Calculated properties

crystal & symmetry & functional & compression modulus [GPa] \\
\hline
tetradymite (Bi$_{2}$Te$_{2}$S) & - & r2SCAN+rVV10 & 30 \\
tetragonal Pt$_{2}$Rh$_{5}$Ru & I4/mmm & r2SCAN & 285 \\
CrSb(PO4)2 & P21/m & r2SCAN+U & 62 \\
orthorhombic Al$_{5}$AuNiLa & Imm2 & r2SCAN & 102 \\